{"compound": "ScTiAl6", "space_group": "P4/mmm", "method": "PBEsol+SOC", "average DOS within approximately ±0.2 eV of the Fermi level [states/eV per atom]": 0.370}
{"compound": "SnVS3Se", "space_group": "P3m1", "system": "on the lattice of SnTaS3Se", "method": "hybrid DFT (HSE06)", "average DOS within approximately ±0.2 eV of the Fermi level [states/eV per atom]": 0.059, "spin polarisation near the Fermi level [%]": 20.71, "maximum spin magnetic moment on a single atom [μ_B]": 1.185}
{"compound": "Mg4Pd2GaAl", "space_group": "P-6m2", "method": "optB86b-vdW", "average DOS within approximately ±0.2 eV of the Fermi level [states/eV per atom]": 0.320}
{"compound": "ZnNi4La2Ge3", "space_group": "P-4m2", "system": "on the lattice of La2Rh4ZnGe3", "method": "hybrid DFT (HSE06)", "average DOS within approximately ±0.2 eV of the Fermi level [states/eV per atom]": 0.459}
{"compound": "AuAgS2", "space_group": "C2/m", "system": "-1% uniaxial strain along [100]", "method": "DFT (r2SCAN)", "average DOS within approximately ±0.2 eV of the Fermi level [states/eV per atom]": 0.102}
{"compound": "AlZn2Ta", "space_group": "P4/mmm", "method": "hybrid DFT (HSE06)", "average DOS within approximately ±0.2 eV of the Fermi level [states/eV per atom]": 0.176, "GH [GPa]": 93.08, "Hill Young's modulus EH [GPa]": 227.8, "elastic constant C11 [GPa]": 256.1, "elastic constant C12 [GPa]": 80.75, "elastic constant C13 [GPa]": 80.78}
{"compound": "In2YSi2", "space_group": "I4/mmm", "method": "hybrid DFT (HSE06)", "average DOS within approximately ±0.2 eV of the Fermi level [states/eV per atom]": 0.443}
{"compound": "Au3Cu", "space_group": "Pm-3m", "system": "-3% uniaxial strain along [111]", "method": "r2SCAN+D3(BJ)", "remark": "doubtful", "average DOS within approximately ±0.2 eV of the Fermi level [states/eV per atom]": 0.285, "average Fermi velocity [10⁵ m/s]": 9.506, "energy difference ΔE with respect to the unstrained lattice [meV per atom]": 5.332}
{"compound": "CuAl3", "space_group": "P-3m1", "method": "revTPSS", "average DOS within approximately ±0.2 eV of the Fermi level [states/eV per atom]": 0.307, "average Fermi velocity [10⁵ m/s]": 10.78}
{"compound": "ZnZrTa", "space_group": "Cmme", "system": "on the lattice of MgZrTa", "method": "DFT-PBEsol", "average DOS within approximately ±0.2 eV of the Fermi level [states/eV per atom]": 1.091, "intraband plasma frequency ωp (isotropic average) [eV]": 4.554, "⟨ρλ⟩ (orientational average) [10⁻¹⁶ Ω m²]": 10.51}
{"compound": "Pd2ScAl2", "space_group": "C2/m", "system": "on the lattice of Mg2ScPd2", "method": "DFT (LDA)", "average DOS within approximately ±0.2 eV of the Fermi level [states/eV per atom]": 0.333}
{"compound": "W3Zr3Ge2Si", "space_group": "P-62m", "method": "hybrid DFT (HSE06)", "average DOS within approximately ±0.2 eV of the Fermi level [states/eV per atom]": 0.667, "GH [GPa]": 88.34, "Hill Young's modulus EH [GPa]": 229.7, "elastic constant C11 [GPa]": 298.4, "elastic constant C12 [GPa]": 139.0, "elastic constant C13 [GPa]": 147.6}
{"compound": "Ag2Ni3Ba", "space_group": "P6/mmm", "system": "on the lattice of BaPt3Ag2", "method": "DFT-PBEsol", "average DOS within approximately ±0.2 eV of the Fermi level [states/eV per atom]": 1.147, "maximum spin magnetic moment on a single atom [μ_B]": 0.000}
{"compound": "ordered SrRu2SiAs0.5P0.5", "space_group": "Amm2", "system": "-3% uniaxial strain along [010], other dimensions held", "method": "DFT-PBEsol", "average DOS within approximately ±0.2 eV of the Fermi level [states/eV per atom]": 0.478, "energy difference ΔE with respect to the unstrained lattice [meV per atom]": 14.65, "longitudinal stress in uniaxial tension (+) or compression (−) [GPa]": -9.047}
{"compound": "ZnAg2Sc3", "space_group": "P4/mmm", "system": "on the lattice of Sc3Ni2Zn", "method": "DFT (r2SCAN)", "average DOS within approximately ±0.2 eV of the Fermi level [states/eV per atom]": 0.684}
{"compound": "Sn2HfTe6", "space_group": "P-3m1", "method": "vdW-DF-cx", "average DOS within approximately ±0.2 eV of the Fermi level [states/eV per atom]": 0.360}
{"compound": "La2NiGa", "space_group": "Amm2", "method": "DFT-PBEsol", "average DOS within approximately ±0.2 eV of the Fermi level [states/eV per atom]": 1.013, "average Fermi velocity [10⁵ m/s]": 2.719, "intraband plasma frequency ωp (isotropic average) [eV]": 3.399, "⟨ρλ⟩ (orientational average) [10⁻¹⁶ Ω m²]": 14.60}
{"compound": "ordered In1.5Al0.5NAs", "space_group": "C2", "method": "DFT-PBEsol", "average DOS within approximately ±0.2 eV of the Fermi level [states/eV per atom]": 0.045}
{"compound": "SnAu2STe2", "space_group": "P3m1", "method": "DFT-PBEsol", "average DOS within approximately ±0.2 eV of the Fermi level [states/eV per atom]": 0.511}
{"compound": "YCuSi", "space_group": "P4/nmm", "method": "hybrid DFT (HSE06)", "average DOS within approximately ±0.2 eV of the Fermi level [states/eV per atom]": 0.231, "GH [GPa]": 62.36, "Hill Young's modulus EH [GPa]": 153.7, "elastic constant C11 [GPa]": 175.1, "elastic constant C12 [GPa]": 40.78, "elastic constant C13 [GPa]": 68.31}
{"compound": "TaW2S2Se4", "space_group": "P3m1", "method": "DFT (LDA)", "average DOS within approximately ±0.2 eV of the Fermi level [states/eV per atom]": 0.472}
{"compound": "Ta2Cr2C3", "space_group": "C2/m", "method": "hybrid DFT (HSE06)", "average DOS within approximately ±0.2 eV of the Fermi level [states/eV per atom]": 0.255, "GH [GPa]": 179.6, "Hill Young's modulus EH [GPa]": 443.1, "isotropic Poisson ratio (VRH)": 0.234, "vL (polycrystal) [km s⁻¹]": 6.801, "speed of sound (shear waves, polycrystal) [km s⁻¹]": 4.010}
{"compound": "AuNb2Ta3", "space_group": "P4/mmm", "method": "hybrid DFT (HSE06)", "average DOS within approximately ±0.2 eV of the Fermi level [states/eV per atom]": 0.724}
{"compound": "B2 RuTi", "space_group": "Pm-3m", "system": "-3% uniaxial strain along [111]", "method": "DFT (r2SCAN)", "average DOS within approximately ±0.2 eV of the Fermi level [states/eV per atom]": 0.226, "average Fermi velocity [10⁵ m/s]": 7.554, "energy difference ΔE with respect to the unstrained lattice [meV per atom]": 10.70, "longitudinal stress in uniaxial tension (+) or compression (−) [GPa]": -7.988}